Simulation summary

Calculations on RuS2 (Pnnm) with r²SCAN+rVV10 yield a crystal density of 6.00 g/cm3 and a cohesive energy (E_coh) of 4.98 eV per atom. When RuS2 (C2 type, Pa-3) is measured, the density is 6.14 g/cm³. When RuS2 (Pa-3) is measured, the cohesive energy is 4.88 eV per atom.

Calculations on HfW2O6 (P-31m) with r2SCAN yield a ΔH_f of -2.49 eV per atom.

Calculations on Sc2Ag3Sb3 (Cmcm) with r²SCAN+rVV10 yield a crystal density of 7.25 g/cm3, an energy above the convex hull of competing phases of 37 meV/atom, a cohesive energy (E_coh) of 3.82 eV per atom and an electronic DOS g(E_F) of 0.25 per eV per atom.

Calculations on Y2Fe3Si4 (Cmcm) (double counting: fixed, bands: pbesol, kelvin: 600) with PBEsol+DMFT at 600 K with a fixed double counting yield a percentage of magnetic-ion-derived states at the poorer edge of the DMFT gap E_g, reported as 0 if E_g is zero or set by a wide band of 0.00 %.

With r2SCAN, we obtain for TaIr (P21/m) a crystal density of 19.29 g/cm3, a cohesive energy (E_coh) of 8.19 eV per atom and an electronic DOS g(E_F) of 0.565 per eV per atom.

With r2SCAN, we obtain for the (110) surface of Be2GeO4 (I-42d) a surface formation energy of 1.14 J/m2.

Calculations on Sr4Mo3O10 (I4/mmm) with r2SCAN yield a calculated E_g of 0.00 eV.

With r²SCAN+U, we obtain for Ni3MoO6 (P-3m1) a maximum atomic magnetic moment μ_max of 1.64 Bohr magnetons, a volume magnetization μ_0M of 0.00 T and an E(lowest non-FM order) − E(FM) of -85 meV per magnetic atom.

With PBEsol+DMFT at 600 K with a fixed double counting, we obtain for TaVS6 (P-1) (double counting: fixed, bands: pbesol, kelvin: 600) a percentage of magnetic-ion-derived states at the poorer edge of the DMFT gap E_g, reported as 0 if E_g is zero or set by a wide band of 0.00 %.

With r2SCAN, we obtain for the (100) surface of K3MoN3 (Cmcm) a valence band maximum below the vacuum level of 1.37 eV.

With r²SCAN+rVV10, we obtain for NiSi2Sb (R-3m) a volume of 18.1 Å^3/atom.

With r2SCAN, we obtain for Ti7B10C2 (P-6m2) a modulus of elasticity in shear of 249.5 GPa and a Young's modulus of 566 GPa.